Computed values

With r2SCAN+D3(BJ), we obtain for Sn2S3Se [P-3m1] a heat of formation of -0.56 eV/atom.